With r2SCAN meta-GGA, we obtain for the complex formed by a boron dopant on a silicon site and a phosphorus dopant on a silicon site (B_{Si}–P_{Si}) in α-quartz SiO2 (charge 0) (remark: such values missed their lab check) an initial-state chemical shift of the oxygen 1s binding energy for one atom 3.0 Å from the centre of the defect, referenced to the perfect lattice of 0.85 eV, an initial-state chemical shift of the silicon 2p binding energy for one atom 3.2 Å from the centre of the defect, referenced to the perfect lattice of -0.13 eV, an initial-state chemical shift of the silicon 2p binding energy for one atom 3.5 Å from the centre of the defect, referenced to the perfect lattice of -0.11 eV, an initial-state chemical shift of the silicon 2p binding energy for one atom 3.6 Å from the centre of the defect, referenced to the perfect lattice of 0.36 eV, an initial-state Si 2p core-level binding-energy shift relative to the perfect crystal (single atom 3.9 Å from the defect center, lower value of the 2 inequivalent sites at that distance) of -0.10 eV and a Si 2p BE(defective) − BE(pristine), initial state only, single atom, higher-valued of 2 kinds of site at 3.9 Å from the defect centre of 0.42 eV.